When CdBe$_4$SSe$_4$ in I-4m2, No. 119 is calculated with DFT-r2SCAN, the atomic volume is 18.6 A^3/atom.